Calculated properties

Al7BN8 (Cm), Mo_Al, an ordered alloy, on the 4b site with 4 N neighbours at a mean 1.90 Å / DD-RSH-CAM / zero phonon line (electron capture at charge +2) 3.29 eV / relaxation energy (electron capture at charge +2) 0.71 eV / mean phonon energy (electron capture at charge +2) 104 meV / classical barrier to nonradiative capture (electron capture at charge +2) 2.33 eV / emission peak if radiative (electron capture at charge +2) 2.58 eV / emission width at 300 K (electron capture at charge +2) 0.65 eV